{"compound": "CaZnAsH", "space_group": "R-3m", "system": "neutral As-on-Zn antisite, 56-atom cell, from the pure elements", "method": "PET-OMat-S (machine-learned potential)", "formation energy [eV]": 1.99}
{"compound": "Cs₂RbGaF₆", "space_group": "Fm-3m", "system": "neutral antisite rubidium on the cesium sublattice, 40-atom supercell, referenced to the pure elements", "method": "BEEF-vdW", "remark": "doubtful: it includes the strain energy of another functional's geometry", "formation energy [eV]": 0.03}